DFT results

trigonal ZnBe15O16 in P3m1; r2SCAN meta-GGA; formation enthalpy: -2.9 eV/atom
cubic Rb2MgMnF6 in Fm-3m, temperature: 300; Boltzmann equation in r²SCAN+U; average frequency-normalised phonon broadening at room temperature from r2SCAN+U Boltzmann transport calculations: 3.11 %; wave-like tunneling fraction of the lattice thermal conductivity at room temperature from the Boltzmann transport equation with r2SCAN+U: 11.57 %
tetragonal Mo2CuIn8 in P4/mmm; r2SCAN meta-GGA; total magnetic moment per atom: 0.0 μB/atom
tetragonal CdZnTe2 in I-42d; HSE06+D3 (remark: without LO-TO splitting); highest phonon wavenumber at q = 0 (without LO–TO splitting): 193 1/cm
orthorhombic La2Ac4O6Te3 in Fmmm, (011) surface; r²SCAN+rVV10; γ_surf: 1.0 J/m^2
monoclinic P2S3 (diphosphorus trisulfide) in P2_1/c; r²SCAN+rVV10; K0: 20 GPa
monoclinic NbV3O8 in Cm; Boltzmann equation in r²SCAN+U (remark: without scattering by spins); κL,max/κL,min at room temperature from the r²SCAN+U phonon BTE: 1.65; lattice thermal conductivity along the least conductive direction at room temperature (BTE, r2SCAN+U): 5.22 W/mK; r2SCAN+U BTE lattice thermal conductivity κ_lat at room temperature, averaged over x, y and z: 6.48 W/mK
monoclinic Ba2Sr2Ga5AlO12Te in C2; r2SCAN meta-GGA; formation enthalpy: -2.5 eV/atom